Computed values

| Compound | System | Method | Remark | Result |
|---|---|---|---|---|
| BHF2 adsorbed on Ru(0001) | - | r²SCAN+rVV10//rev-vdW-DF2 | the same calculation in rev-vdW-DF2 missed its lab check | adsorption energy (negative if bound) -1.29 eV; formation energy (against HF(g), BH3(g) and H2(g)) -4.30 eV |
| PH₃/Ge(100)-(2×1)-Cl (one Cl bonded to each dimer atom) | molecular adsorption, coverage 0.78 nm⁻² | rev-vdW-DF2//r²SCAN+rVV10 | not checked against measurements | adsorption energy (negative if bound) -0.14 eV |
| phenol adsorbed on bare NiAl(110) | molecular adsorption, coverage 1.08 nm⁻² | rev-vdW-DF2 | the same calculation in r2SCAN+rVV10 missed its lab check | adsorption energy (negative if bound) -0.69 eV |
| SiH₃Br on tetragonal MoSi₂(112) with Si termination | - | RPBE//rev-vdW-DF2 | the same calculation in rev-vdW-DF2 missed its lab check | adsorption energy (negative if bound) 0.13 eV; formation energy (against SiH4(g), HBr(g) and H2(g)) -0.55 eV |